Calculated properties

formula	case	theory	remark	result
2H-tungsten diselenide	lead substituting for tungsten (Pb(W))	G₀W₀@r2SCAN + r2SCAN+rVV10 relaxation energies	spin-orbit coupling matters here, and is left out; not converged with the cell's size; not checked against measurements	E(-1/-2) - E_VBM 1.13 eV
gas-phase reaction HfMe(OMe)3 → Hf(OMe)3 + Me	-	PBE0-D3(BJ)	not checked against measurements	bond dissociation enthalpy at 298 K 312.5 kJ mol⁻¹; reaction entropy at a temperature of 298 K and a pressure of 1 bar 186 J/(mol K)
an isolated pair of neutral C and Sc atoms	lowest electronic state found, head-on collision, by centre-of-mass energy	scalar-relativistic CCSD(T)	not checked against measurements	turning-point distance for a collision energy of 1 eV 1.348 Å; turning-point distance for a collision energy of 3 eV 1.268 Å; turning-point distance for a collision energy of 10 eV 1.110 Å; turning-point distance for a collision energy of 30 eV 0.928 Å; turning-point distance for a collision energy of 100 eV 0.719 Å; turning-point distance for a collision energy of 300 eV 0.523 Å
gas-phase reaction Hf(N(CH3)2)4 + SiH(NH2)3 → HfH(N(CH3)2)3 + Si(NH2)3(N(CH3)2)	second reactant: a molecular model of a hydride on nitride; surface modeled: silicon nitride	collision-limit rate theory on PBE0-D3(BJ)//ωB97X-D3(BJ)	not checked against measurements; no saddle was found, and the real rate may be far lower	log10 k∞ at 100 °C (upper limit, k∞ in cm³ molecule⁻¹ s⁻¹) -13.9; log10 k∞ at 200 °C (upper limit, k∞ in cm³ molecule⁻¹ s⁻¹) -13.0; log10 k∞ at 300 °C (upper limit, k∞ in cm³ molecule⁻¹ s⁻¹) -12.4; log10 k∞ at 400 °C (upper limit, k∞ in cm³ molecule⁻¹ s⁻¹) -12.0
GSFE-curve midpoint (u/b = 0.5, b = 1/6[11-2]) on (111) in random fcc Ag₀.₅Pd₀.₅	no solute enrichment or depletion	PBEsol on r2SCAN geometries	not checked against measurements	generalised stacking fault energy 180 mJ/m²
non-crystalline InGaZnO₄	Zn atom (neighbours O at 1.87, 1.91, 1.98 and 2.04 Å; nearest metal Zn at 2.83 Å), defect-free quenched configuration #7	LAK ΔSCF on r2SCAN geometries	not checked against measurements; a learned potential made the glass	Zn 2p core-level binding energy shift relative to the Zn average in the defect-free film -0.28 eV
gas-phase reaction ZnHCl → ZnCl + H	-	ωB97M(2)//PBE0-D3(BJ)	-	bond dissociation enthalpy at 298 K 335.8 kJ mol⁻¹
single Hf atom adsorbed on graphene	-	r2SCAN+rVV10	functionals disagree on its spin	closest C separation at the energetically most favourable adsorption site 2.43 Å; height above the topmost atom of the clean surface at the most stable adsorption site 1.95 Å; Bader partial charge at the energetically preferred site 0.91 e; abs(μ_spin) on the adatom (Hirshfeld, lowest site) 2.33 μ_B